DFT results

Formula, Symmetry, Case, Theory, Remark, Result
zinc-blende GaP, No. 216, "copper-for-gallium substitution, charge -2, atom: P with 1 Cu at 2.27 Å and 3 Ga at 2.32 Å, 2.3 Å from the defect", PBEsol ΔSCF on r2SCAN geometries, "such values missed their lab check, which had only other elements; one k-point can split like atoms by about 0.3 eV", binding-energy shift of the P 2p photoemission peak from its position in the defect-free material -0.96 eV
zinc-blende InP, -, "complex of a vacant phosphorus site and a tin-for-indium substitution, charge 0, atom: P with 3 In at 2.56 to 2.57 Å and 1 Sn at 2.64 Å, 2.6 Å from the defect", HSE06 ΔSCF on r2SCAN geometries, "such values missed their lab check, which had only other elements; one k-point can split like atoms by about 0.3 eV", binding-energy shift of the P 2p photoemission peak from its position in the defect-free material -0.05 eV
diamond-cubic Ge, Fd-3m, "P on Ge's site next to S on Ge's site, at the measured lattice, charge +1, atom: P with 3 Ge at 2.34 to 2.35 Å, part of the defect", PBEsol ΔSCF on r2SCAN geometries, "such values missed their lab check, which had only other elements; one k-point can split like atoms by about 0.3 eV; less sure, as charge may have moved towards the hole", P 2p XPS chemical shift vs. P on the Ge site (q = +1) -1.02 eV
wurtzite GaN, No. 186, "complex of a phosphorus-for-nitrogen substitution and a lithium-for-gallium substitution, charge -2, atom: P with 3 Ga at 2.19 Å and 1 Li at 2.23 Å, part of the defect", HSE06 ΔSCF on r2SCAN geometries, "such values missed their lab check, which had only other elements", P 2p XPS chemical shift vs. P on the Ga site (q = +2) -7.76 eV
zircon (ZrSiO4), -, "complex of a vacant zirconium site and a phosphorus-for-silicon substitution, charge -3, atom: P with 4 O at 1.50 to 1.58 Å, part of the defect", PBEsol ΔSCF on r2SCAN geometries, "such values missed their lab check, which had only other elements", P 2p XPS chemical shift vs. P on the Si site (q = +1) -1.56 eV
sinoite (Si2N2O), -, "complex of a phosphorus-for-silicon substitution and a phosphorus-for-silicon substitution, charge 0, atom: P with 1 O at 1.61 Å and 2 N at 1.76 to 1.78 Å, part of the defect", r2SCAN ΔSCF, "such values missed their lab check, which had only other elements", "P 2p XPS chemical shift vs. P on the Si site (q = +1) -3.31 eV; P 2p BE shift due to initial-state effects, relative to the P-on-Si defect at q = +1 -3.25 eV; final-state contribution to the P 2p core-level shift relative to P on the Si site in charge state +1 -0.06 eV"